HSE06 gives Ti on the Nb site (Ti_Nb) (site 3 of 3) in orthorhombic intermetallic Ta7Nb5 (No. 65) (1 of 10 replaced) an electronic DOS in a window of about ±0.4 eV centered on the Fermi energy of 1.135 states/eV per atom.